monoclinic Al₂O₃(100)/cubic RuS₂(100) interface; r2SCAN+rVV10 with HSE06 band edges; valence-band edge of Al₂O₃ above that of RuS₂ -1.58 eV; conduction-band edge of Al₂O₃ above that of RuS₂ 3.31 eV